Computed values

With PET-OMAD-S (machine-learned potential), we obtain for trigonal ordered Hf0.5Zr1.5Al (space group P-3m1) a bulk modulus of 101 GPa. Calculations on rhombohedral SnTiHfS6 (space group R3) with rVV10 yield a bulk modulus of 37 GPa. Calculations on monoclinic ordered In0.2Ga0.6Al0.2P0.8Sb0.2 (space group Pm) with MACE-MPA-0+D3(BJ) (machine-learned potential) yield a bulk modulus of 77 GPa. Calculations on La2Pd6B (space group P-3m1) with PBEsol yield a bulk modulus of 129 GPa. With r2SCAN, we obtain for orthorhombic InCuCoSb (space group Pmn21) a bulk modulus of 113 GPa. With PBEsol, we obtain for cubic CoMo3 (space group Pm-3n) a bulk modulus of 272 GPa. Calculations on monoclinic NbZrNO3 (space group P21) with PBEsol yield a bulk modulus of 219 GPa. Calculations on La2CoSi (space group R3m) with SevenNet-l3i5 (machine-learned potential) (remark: doubtful: it relaxed to a cell whose proportions differ from the given one's by over 8%) yield a bulk modulus of 44 GPa. With r2SCAN, we obtain for chalcopyrite InCuSe2 a bulk modulus of 61 GPa. Experiment gives InCuSe2 (I-42d) a bulk modulus of 53.6 GPa (chalcopyrite). Calculations on monoclinic ordered Hf1.5Ti0.5V3Mo2 (space group Cm) with PET-MAD-S 1.6 (machine-learned potential) yield a bulk modulus of 152 GPa. Calculations on tetragonal In10Li2PrLa (space group I4/mmm) with MACE-MPA-0 (machine-learned potential) yield a bulk modulus of 37 GPa. Calculations on tetragonal Zn2ZrSc (space group P4/mmm) with PBEsol yield a bulk modulus of 99 GPa. Calculations on orthorhombic Ni5Mg (space group Cmmm) with EAM (force field) yield a bulk modulus of 120 GPa. With rVV10, we obtain for rhombohedral VSb3Se8 (space group R-3m) a bulk modulus of 35 GPa. With PET-OMAD-S (machine-learned potential), we obtain for hexagonal AlCu2Ca (space group P63/mmc) a bulk modulus of 53 GPa. Calculations on hexagonal Cu2PtY3Cd3 (space group P-62m) with PET-OMat-S (machine-learned potential) yield a bulk modulus of 77 GPa.